Simulation summary

Q: What does PET-OMat-S (machine-learned potential) give for a neutral Hf vacancy in HfTiMoNi (P4mm) (32-atom cell, from the pure elements)?
A: The formation energy is 3.55 eV.